Computed values

compound	case	functional	remark	result
aqueous B-O scission with H3PO4 as the etching species (B(OH)2-OB(OH)2 cluster for B2O3)	3 further explicit waters, etchant at 1 mol/L, associative path	ωB97M-V/C-PCM//B3LYP-D4	this method missed its lab check; in ωB97M-V/SMD it lies below a neighboring minimum, so is no barrier from that side	G(TS2) − G(separated reactants) for H transfer at 25 °C 44.7 kJ mol⁻¹
a-In2O3	reaction In-O + H2O → In-OH + H-O of one molecule with one In-O bond, at one 2.15 Å bond picked as typical, with the attacked In bonded to 5 O, and the leaving O to 4 In at angles of 96°, 102° and 110° to the bond	r2SCAN+rVV10	this method missed its lab check on reaction energies; a learned potential made the glass; other bonds change too; the search is unsure in glasses with a metal; the molecule falls apart with no barrier; the attacked bond doesn't fully break; counted from a lower form of the glass	reaction free energy (25 °C, 1 bar of each gas) 1.13 eV; reaction free energy (400 °C, 1 bar of each gas) 1.79 eV; reaction free energy (900 °C, 1 bar of each gas) 2.63 eV